Calculated properties

We ran r²SCAN on Cl4GaLi (space group I-4) (at a pressure of 0.5 GPa) and found that its calculated E_g^dir is 5.349 eV.
When AlGaLi2O4 (space group Pmn2_1) is calculated with PET-OMat-S (machine-learned potential), the atomic volume is 11 Å^3/atom.